Calculations on hydrogen on the antimony site (H_Sb) in B3 AlSb (charge q = 0, off-site relaxation of H, quasi-interstitial beside the vacant site) with r²SCAN (remark: rough, as an atom is too loosely held to be harmonic) yield an on-site force constant of H along the softest direction of 0.8 eV/Å², an on-site force constant of H along the intermediate principal axis of 0.8 eV/Å² and an on-site force constant of H along the stiffest direction of 11.5 eV/Å².